{"formula": "ordered Ir2Te1.25S1.75", "sg": "P1, No. 1", "xc": "GGA-PBEsol", "mean distance from Te to its 4 nearest neighbours [Å]": 2.575}
{"formula": "Cu4Se3Si2Te3", "sg": "P1, No. 1", "xc": "HSE", "mean distance from Te to its 4 nearest neighbours [Å]": 2.561}
{"formula": "S3Se3TeZn7", "sg": "Cm, No. 8", "xc": "r²SCAN", "mean distance from Te to its 4 nearest neighbours [Å]": 2.588, "mean distance from Se to its 4 nearest neighbours [Å]": 2.446}
{"formula": "Cu4Ge2SeTe5", "sg": "P1, No. 1", "xc": "r²SCAN", "mean distance from Te to its 4 nearest neighbours [Å]": 2.595}
{"formula": "Cd6S7Se2TeZn4", "sg": "Pm, No. 6", "xc": "GGA-PBEsol", "mean distance from Te to its 4 nearest neighbours [Å]": 2.676, "mean distance from S to its 4 nearest neighbours [Å]": 2.454}
{"formula": "Cd4S5Te3Zn4", "sg": "Cm, No. 8", "xc": "GGA-PBEsol", "mean distance from Te to its 4 nearest neighbours [Å]": 2.668, "mean distance from S to its 4 nearest neighbours [Å]": 2.468}
{"formula": "ordered Mg0.5Zn0.5Te", "sg": "Pm, No. 6", "xc": "HSE", "mean distance from Te to its 4 nearest neighbours [Å]": 2.731}